According to HSE, interstitial H near the interface of SiO2 on relaxed Si0.5Ge0.5(001) (0.3 Å into the Si0.5Ge0.5 from interface 1, bonded to 2 Si at charge +1, bonded to 1 Si at charge -1) (remark: one site in one model; this method missed its lab check) has a Fermi level position above the Si0.5Ge0.5 VBM where the stable charge state changes between +1 and -1 of 0.56 eV, a trap depth below the Si0.5Ge0.5 conduction band edge, +1/-1 transition of 0.37 eV, a (+1/-1) charge transition level above the VBM of amorphous SiO2 of 4.84 eV and an Ec − E(+1/-1), amorphous SiO2 of 2.64 eV.